At the AM05 level, zinc metastannate (ZnSnO3) in I4/mcm (remark: without LO-TO splitting) shows a maximum zone-center phonon frequency (no LO-TO splitting) of 906 cm⁻¹.
At the r2SCAN level, ScCr2Ge2 in I4/mmm (-1.5% biaxial strain in (001), no Poisson relaxation) shows a mean nearest-neighbour (NN) spacing of 2.537 Å, a minimum distance from Sc to its nearest neighbors of 2.970 Å and a maximum first-shell Sc–neighbour separation r_max of 3.361 Å.
According to PBE0, HfSnO4 in P-4m2 has a calculated Eg (direct) of 4.249 eV.
At the HSE06 level, La6BiSe8 in Fm-3m shows a min. optical phonon freq. at Γ (imag. as negative) of 51.21 cm⁻¹.
According to PBEsol, CdLa2MnO6 in R-3 has a magnetic moment per atom of 0.30 μ_B/atom.
At the GFN1-xTB (tight binding) level, Bi4Sb2Se9 in Cm shows a cell volume per atom of 25.7 Å3/atom.
According to EAM (force field), Pd5Au in P4/mmm (remark: without LO-TO splitting) has a maximum zone-center phonon frequency (no LO-TO splitting) of 204 cm⁻¹.
At the PET-OMat-S (machine-learned potential) level, Fe4Ir2GaSn in P-4m2 shows a K0 of 178 GPa.
According to PBEsol, MoCo4Al5 in P4/mmm has a formation energy per atom of -0.50 eV per atom.
At the SevenNet-l3i5 (machine-learned potential) level, CeCoNiSb2 in P4/nmm shows a cell volume per atom of 19.6 Å3/atom.
At the PBEsol level, YbFCl in P4/nmm (under 3 GPa pressure) (remark: doubtful: two programs disagree under PBEsol) shows an electron effective mass of 0.46 mₑ.
At the AM05 level, AuCu3-type YSn3 in Pm-3m (remark: doubtful) shows a density of states within about 0.2 eV of the Fermi energy of 0.474 states/eV per atom.
According to HSE12s, NiAgCuAl in Pmmm (ε_biax = +3% in the (001) plane) has a density of states within about 0.2 eV of the Fermi energy of 0.295 states/eV per atom and an average Fermi velocity of 8.966 10⁵ m/s.
At the rSCAN level, Ge2H12Ga2N2 in P2_1/c shows a hole eff. mass (directional harmonic avg.) of 1.377 mₑ.
According to PBEsol, IrSbP in P2_1/c (ε_biax = +1.6% in the (001) plane) has an electron effective mass of 0.50 mₑ.
At the r2SCAN level, NbMoSe4 in P-3m1 (remark: doubtful: it includes the strain energy of another functional's geometry) shows a formation energy per atom of -0.84 eV per atom.